First-principles data

formula	system	theory	remark	E_final (ref. neutral site + isolated H atom) [eV]
an O vacancy near the interface of amorphous Al2O3 on amorphous SiO2	6.1 Å into the amorphous SiO2 from interface 1, total charge 0, reaction: among the atoms of Si-Si + a free H atom, a step that forms Si-H	r²SCAN+rVV10	one path at one site in one model; may include a change elsewhere in the stack; not checked against measurements	-3.54